Computed values

Fm-3m NaBr(100) on Fd-3m ZnAl2O4(100) by r2SCAN+rVV10 with HSE06 band edges → VBO (NaBr relative to ZnAl2O4) 0.918 eV, CBO (NaBr relative to ZnAl2O4) 0.216 eV
LiI(100) (Fm-3m)/NaMgAs(001) (P4/nmm) heterojunction by r2SCAN+rVV10 with HSE06 band edges → VBO (LiI relative to NaMgAs) -1.62 eV, CBO (LiI relative to NaMgAs) 1.58 eV